Computed values

SrTiO3 (Amm2), wavelength: 589
functional: HSE06 with independent particles, at 589 nm
sub-direct-gap refractive index at 589 nm calculated with the HSE06 hybrid functional: 2.22
HSE06 birefringence at 589 nm (if below the direct band gap): 0.016

strontium diazide (Sr(N3)2) (Fddd), wavelength: 589
functional: HSE06 with independent particles, at 589 nm
sub-direct-gap refractive index at 589 nm calculated with the HSE06 hybrid functional: 1.88
HSE06 birefringence at 589 nm (if below the direct band gap): 0.639

Zr2La2O5S2 (I4/mmm), wavelength: 589
functional: HSE06 with independent particles, at 589 nm
sub-direct-gap refractive index at 589 nm calculated with the HSE06 hybrid functional: 2.20
HSE06 birefringence at 589 nm (if below the direct band gap): 0.010